Simulation summary

B2GP-PLYP-D3(BJ)//ωB97X-D3(BJ) gives the gas-phase ion-pair formation e⁻ + CH3C≡CH → CH2C≡CH⁺ + H⁻ + e⁻ (parent molecule: propyne) (remark: not checked against measurements) a thermochemical threshold E_th(0 K) of 11.90 eV.
PBE0-D3(BJ)//ωB97X-D3(BJ) gives the dissociation of an isolated SiClBr2 molecule into SiBr2 and Cl⁻ upon capture of a free electron (remark: not checked against measurements) a thermochemical threshold E_th(0 K) of -0.51 eV.
ωB97M-V//ωB97X-D3(BJ) gives the gas-phase ion-pair formation e⁻ + Si(nBu)Cl3 → SiCl3⁻ + nBu⁺ (rearranged) + e⁻ (remark: not checked against measurements) a thermochemical threshold E_th(0 K) of 7.90 eV.
PBE0-D3(BJ)//ωB97X-D3(BJ) gives the gas-phase dissociative ionization e⁻ + Mg(OEt)2 → Mg(OEt) + OEt⁺ (rearranged) + 2 e⁻ (remark: not checked against measurements) a thermochemical threshold E_th(0 K) of 10.12 eV.